| Crystal | Symmetry | Theory | Result |
|---|---|---|---|
| InGeTe3 | P21/m | DFT-r2SCAN | minimum atomic pair distance r_min 2.759 Å |
| SrZn2Al2 | No. 139 | DFT-PBEsol | lowest q = 0 optical phonon frequency ν_opt (minus sign if imaginary) 116.0 1/cm |